crystal, case, theory, remark, result
cubic Cs(111) deposited on orthorhombic SrZnO2(001), -, r2SCAN+rVV10, this method failed a lab check: work of separation, work of separation 0.66 J m-2
tetragonal CdAs2(100) deposited on orthorhombic RuGa2(001), -, r2SCAN+rVV10, -, work of separation 1.52 J m-2; shortest nearest-neighbour distance across the interface 2.41 Å; interface dipole barrier -0.55 eV
hexagonal Cr2AlC(0001) deposited on orthorhombic ZnAs(001), -, r2SCAN+rVV10, this method failed a lab check: work of separation, work of separation 2.89 J m-2
cubic ZrO2(110) (distorted by relaxation) deposited on cubic Nb(110), -, r2SCAN+rVV10, an idealized interface; this method failed its lab check, inverse interfacial capacitance density in the optical limit -2.2 m²/F; additional equivalent oxide thickness (EOT) with clamped ions -0.8 Å
Pm-3m ScF3(110) on R-3m KPrO2(0001), -, r2SCAN+rVV10, -, work of separation 0.19 J m-2; shortest nearest-neighbour distance across the interface 2.67 Å; interface dipole barrier 3.03 eV
P63/mmc GaS(0001) on R-3m RbTbS2(0001), -, r2SCAN+rVV10, -, work of separation 0.19 J m-2; shortest nearest-neighbour distance across the interface 3.38 Å; interface dipole barrier 2.03 eV
Pm-3m CsPbCl3(110) on Fd-3m La2Hf2O7(110), -, r2SCAN+rVV10, -, work of separation 0.52 J m-2; shortest nearest-neighbour distance across the interface 2.28 Å; interface dipole barrier 0.96 eV
Mn replacing Ga or In at the interface of In0.25Ga0.75N grown on GaN(0001), 2.85×10¹⁴ per cm², r²SCAN, a nearly equal site gives another shift, interface segregation energy with respect to a bulk-like site in GaN -0.17 eV; interface segregation energy with respect to a bulk-like site in In0.25Ga0.75N 0.04 eV; impurity energy difference (In0.25Ga0.75N bulk minus GaN bulk) -0.20 eV; change in the band offsets of In0.25Ga0.75N relative to GaN 0.12 eV
Cu3Au(111)/CaF2(110) interface, -, r2SCAN+rVV10, -, separation between the metal and substrate slabs 2.37 Å
cubic Al(100) deposited on orthorhombic CuTe(001), -, r2SCAN+rVV10, -, work of separation 0.36 J m-2; shortest nearest-neighbour distance across the interface 2.89 Å; junction contact potential -0.40 eV
hexagonal Ti2AlC(0001) deposited on monoclinic In2Ge2O7(110), -, r2SCAN+rVV10, -, shortest nearest-neighbour distance across the interface 1.98 Å; interface dipole barrier 0.17 eV
Pt3Pb/GaN(0001), -, r2SCAN with HSE06 band edges, this method failed its lab check, φBn 1.46 eV; φBp 1.70 eV